| formula | space group | system | functional | result |
|---|---|---|---|---|
| Zn2TeSe | R3m | - | r2SCAN+rVV10 | r2SCAN-BTE phonon thermal conductivity at room temperature, maximised over all directions 12.27 W m⁻¹ K⁻¹ |
| Be2GeSiP4 | I-4 | - | DFT-r2SCAN | r2SCAN-BTE phonon thermal conductivity at room temperature, maximised over all directions 77.70 W m⁻¹ K⁻¹ |
| SrCaP2 | P-62m | - | DFT-r2SCAN | r2SCAN-BTE phonon thermal conductivity at room temperature, maximised over all directions 5.54 W m⁻¹ K⁻¹ |
| RaPb3O4 | P-62c | - | DFT-r2SCAN | r2SCAN-BTE phonon thermal conductivity at room temperature, maximised over all directions 2.44 W m⁻¹ K⁻¹ |
| Tl2ThTe3 | C2/m | - | r2SCAN+rVV10 | r2SCAN-BTE phonon thermal conductivity at room temperature, maximised over all directions 0.87 W m⁻¹ K⁻¹ |
| fergusonite LuTaO4 | C2/c | - | DFT-r2SCAN | r2SCAN-BTE phonon thermal conductivity at room temperature, maximised over all directions 6.80 W m⁻¹ K⁻¹ |
| Ca2YNbO6 | P21/c | - | DFT-r2SCAN | r2SCAN-BTE phonon thermal conductivity at room temperature, maximised over all directions 2.96 W m⁻¹ K⁻¹ |
| Zr3SnO8 | P2 | temperature: 300, grain: 20 | DFT-r2SCAN | r2SCAN-BTE phonon thermal conductivity at room temperature, maximised over all directions 9.22 W m⁻¹ K⁻¹; average LTC at room temperature excluding isotope scattering, from r2SCAN Boltzmann transport calculations 7.68 W m⁻¹ K⁻¹; four-phonon scattering fraction for heat-carrying modes at room temperature from the Boltzmann transport equation with r2SCAN 2.8 %; mean free path above which phonons carry half of the heat at room temperature (Boltzmann transport, r²SCAN) 26.8 nm; κ_lat along the a axis at room temperature from the phonon Boltzmann equation in r2SCAN 9.14 W m⁻¹ K⁻¹; phonon thermal conductivity along b at room temperature from r²SCAN Boltzmann transport calculations 5.58 W m⁻¹ K⁻¹ |
| Ra5Nb4O15 | P-3m1 | - | DFT-r2SCAN | r2SCAN-BTE phonon thermal conductivity at room temperature, maximised over all directions 1.63 W m⁻¹ K⁻¹ |
| CaAl2SnAs4 | I-42m | - | r2SCAN+rVV10 | r2SCAN-BTE phonon thermal conductivity at room temperature, maximised over all directions 4.02 W m⁻¹ K⁻¹ |
| Li2MgGeO4 | Pc | - | DFT-r2SCAN | r2SCAN-BTE phonon thermal conductivity at room temperature, maximised over all directions 17.27 W m⁻¹ K⁻¹ |
| ZnGa2GeN4 | Pmn21 | temperature: 300 | DFT-r2SCAN | r2SCAN-BTE phonon thermal conductivity at room temperature, maximised over all directions 94.85 W m⁻¹ K⁻¹; average LTC at room temperature excluding isotope scattering, from r2SCAN Boltzmann transport calculations 100.25 W m⁻¹ K⁻¹; four-phonon scattering fraction for heat-carrying modes at room temperature from the Boltzmann transport equation with r2SCAN 3.5 %; mean free path above which phonons carry half of the heat at room temperature (Boltzmann transport, r²SCAN) 594.9 nm; κ_lat along the a axis at room temperature from the phonon Boltzmann equation in r2SCAN 89.57 W m⁻¹ K⁻¹; phonon thermal conductivity along b at room temperature from r²SCAN Boltzmann transport calculations 91.19 W m⁻¹ K⁻¹ |
| ZnGa4As4S | R3m | - | DFT-r2SCAN | r2SCAN-BTE phonon thermal conductivity at room temperature, maximised over all directions 22.29 W m⁻¹ K⁻¹ |
| CdGaON | Pca21 | - | DFT-r2SCAN | r2SCAN-BTE phonon thermal conductivity at room temperature, maximised over all directions 16.84 W m⁻¹ K⁻¹ |
| Y4Zr3O12 | P-1 | - | DFT-r2SCAN | r2SCAN-BTE phonon thermal conductivity at room temperature, maximised over all directions 7.35 W m⁻¹ K⁻¹ |